r²SCAN predicts that a Si dangling bond (backed by two N and one O) with added SH near the interface of Si2N2O on Si(001) (3.4 Å into the amorphous Si2N2O from interface 2) (remark: one site in one model; the site was built around H, so may be tight; a lower structure may be missing; its depth differs with its charge; not checked against measurements) has a passivation reaction energy (negative if exothermic) exchanging atoms with orthorhombic S8 and H2 molecules (Fermi level at mid-gap of Si) of 0.97 eV and a passivation energy with H2S, releasing 1/2 H2 (negative if exothermic, Fermi level at Si midgap) of 1.25 eV.